W₂MnRu (Fm3̄m, cubic) | HSE | ΔHf: 0.49 eV atom⁻¹
CdHg₂ZnTeS₃ (Amm2, orthorhombic) | vdW-DF3-opt2 (remark: doubtful: it includes the strain energy of another functional's geometry) | ΔHf: -0.42 eV atom⁻¹
CaCN2 (R-3m) | PET-OMat-S (machine-learned potential) | ΔHf: -0.98 eV atom⁻¹; vs lab value: formation enthalpy = -350.6 kJ/mol, or -0.9084 eV/atom (F5_1, 298 K)
InBr₂I (C2/m, monoclinic) | RPA@r2SCAN | ΔHf: -0.55 eV atom⁻¹
Sc2InN3 (C2/m) | WC (remark: doubtful: it includes the strain energy of another functional's geometry) | ΔHf: -1.56 eV atom⁻¹
Cs₂BaSn₂Te₄ (C2/m, monoclinic) | GGA-PBEsol | ΔHf: -0.91 eV atom⁻¹
Cu₂Sb (Fm3̄m, cubic) | AM05 (remark: doubtful: it includes the strain energy of another functional's geometry) | ΔHf: 0.19 eV atom⁻¹; vs lab value: Cu2Sb (P4/nmm): formation enthalpy = -11.7 kJ/mol (298 K)
TaPtS₃Se (P3m1, trigonal) | rVV10 | ΔHf: -0.41 eV atom⁻¹